Pb5Se3Te2 (space group C2/m) (-1% biaxial strain in the (001) plane) was studied in GFN1-xTB (tight binding), where its strain energy per atom equals 2.386 meV per atom and its average of the two in-plane principal stresses (tension taken as positive) equals -1.393 GPa.
Within DFT (PBEsol), GeSi14C (space group P3m1) (-0.8% uniaxial strain along [11-20]) is found to have a strain energy per atom of 0.505 meV per atom and a stress along the uniaxial loading direction (positive for tension) of -1.114 GPa.
Within DFT (PBEsol), CdZnSeTe (space group P3m1) (+2.4% uniaxial strain along [11-20], other dimensions held) is found to have a strain energy per atom of 2.837 meV per atom and a stress along the uniaxial loading direction (positive for tension) of 1.527 GPa.
Within DFT (PBE), beta-quartz SiO2 (-1.5% biaxial strain in the (11-20) plane) (remark: doubtful) is found to have a strain energy per atom of 4.191 meV per atom.
GeSi3O8 (space group C2/m) (-1.6% biaxial strain in the (001) plane) was studied in DFT (PBEsol), where its strain energy per atom equals 6.996 meV per atom and its average of the two in-plane principal stresses (tension taken as positive) equals -8.421 GPa.
Within PET-OMat-S (machine-learned potential), PtPdGeSi (space group P21/m) (-1% biaxial strain in the (001) plane) is found to have a strain energy per atom of 1.911 meV per atom and an average of the two in-plane principal stresses (tension taken as positive) of -1.898 GPa.
Within DFT (PBEsol), Sr2Hf2SiCl5 (space group Immm) (+0.5% biaxial strain in the (010) plane) is found to have a strain energy per atom of 0.106 meV per atom and an average of the two in-plane principal stresses (tension taken as positive) of 0.414 GPa.
Within Buckingham (force field), rutile TiO2 (space group P42/mnm) (+2.4% uniaxial strain along [001]) is found to have a strain energy per atom of 6.448 meV per atom and a stress along the uniaxial loading direction (positive for tension) of 8.461 GPa.
Within PET-OMat-S (machine-learned potential), Ag2Cu3NiSn2 (space group Pm) (-3.6% biaxial strain in the (001) plane, other dimensions held) is found to have a strain energy per atom of 30.75 meV per atom and an average of the two in-plane principal stresses (tension taken as positive) of -9.595 GPa.
Al2NP (space group P3m1) (-2% biaxial strain in the (0001) plane) was studied in DFT-LDA, where its strain energy per atom equals 8.688 meV per atom and its average of the two in-plane principal stresses (tension taken as positive) equals -4.753 GPa.
W3MoO12 (space group P4) (-0.5% biaxial strain in the (001) plane) was studied in DFT (PBEsol), where its strain energy per atom equals 0.458 meV per atom and its average of the two in-plane principal stresses (tension taken as positive) equals -0.738 GPa.
A sheet of Zn2NBr (+2% biaxial strain in its plane) was studied in DFT-LDA, where its strain energy per atom equals 9.066 meV per atom and its average in-plane stress (tensile positive) equals 2.710 N/m.